Calculated properties

IrInSi3P4 [P1] by DD-r²SCANH with spin-orbit coupling => calculated energy band gap 1.81 eV
Cu2HgZn3Al2Te8 [C2] by HSE06 => calculated energy band gap 1.78 eV
AgMg2ZnGaTe5 [C2221] by r²SCAN+rVV10 => calculated energy band gap 1.55 eV
Mg9(CN2)7(OH)2F2 [P-3m1] by HSE06 => calculated energy band gap 1.37 eV
TlBaCaY(C2O4)4·8H2O [C2] by HSE06 => calculated energy band gap 4.57 eV
HgIn2S4 [Fd-3m] by DD-r²SCANH with spin-orbit coupling => calculated energy band gap 1.65 eV [experiment: band gap = 2.0 eV (spinel)]
CuMg2AlSe4 [I-42m] by r²SCANh => calculated energy band gap 2.69 eV
La8Pd9Se12 [I-42d] by r²SCAN => calculated energy band gap 1.41 eV
TaNi2Cu [C2/m] by r²SCAN => calculated energy band gap 0.00 eV
GaSn2Sb [I-42d] by HSE06 => calculated energy band gap 0.00 eV
K14Pb17O24 [P1] by r²SCAN => calculated energy band gap 1.87 eV
GaAsO4 [Pnma] by HSE06 => calculated energy band gap 4.65 eV
Rb3Sc3Te2Se4 [P-3m1] by HSE06 => calculated energy band gap 1.00 eV
ZnBe3O4 [P-43m] by HSE06 => calculated energy band gap 6.27 eV
V3Mn2 [R-3m] by r²SCAN => calculated energy band gap 0.00 eV
BeSiAs2 [Pca2_1] by HSE06 => calculated energy band gap 1.66 eV